First-principles data

Q: What does r²SCAN+rVV10 give for the LiPaO3(010) surface in Cmcm?
A: The ionization energy is 5.0 eV.

Task: estimate the r²SCAN result for the La2BeGeO6(111) surface in Fm-3m.
Answer: ionization energy 4.8 eV

Q: What does r²SCAN give for the Li3LaAs2(110) surface in Pmn2_1?
A: The ionization energy is 3.6 eV.

Q: What does r²SCAN give for the PbGeO4(001) surface in I4_1/a?
A: The ionization energy is 8.2 eV.

Task: estimate the r²SCAN result for the Ti3GeO8(201) surface in P4_122.
Answer: ionization energy 7.4 eV

Q: What does r²SCAN give for the (111) surface of CaAg2V4O12 in P4/nbm?
A: The ionization energy is 6.8 eV.

Q: What does r²SCAN+rVV10 give for the Ba5Bi2S2(130) surface in Cmc2_1?
A: The ionization energy is 3.2 eV.

Q: What does r²SCAN give for the monoclinic perovskite BiScO3(111) surface?
A: The ionization energy is 5.5 eV.

Task: estimate the r²SCAN result for the Ag3Pb2Ge3P6(110) surface in I-43m.
Answer: ionization energy 4.6 eV

Q: What does r²SCAN give for the (010) surface of Zr2GeO6 in P2/c?
A: The ionization energy is 7.8 eV.

Q: What does r²SCAN+rVV10 give for the Li4ZnGa2SnO8(100) surface in P4_32_12?
A: The ionization energy is 5.7 eV.

Q: What does r²SCAN+rVV10 give for the (01-15) surface of SrLa2O4 in R-3m?
A: The ionization energy is 4.7 eV.

Task: estimate the r²SCAN+rVV10 result for the (10-10) surface of Tl4AlBr3Cl4 in P63.
Answer: ionization energy 6.3 eV

Task: estimate the r²SCAN+rVV10 result for the Rb2AgVTe4(001) surface in Fddd.
Answer: ionization energy 4.1 eV

Task: estimate the r²SCAN result for a (11-2) slab of La6O8(O2) in C2/m.
Answer: ionization energy 4.9 eV

Q: What does r²SCAN+U give for the (10-1) surface of GaVF5 in C2/c?
A: The ionization energy is 4.7 eV.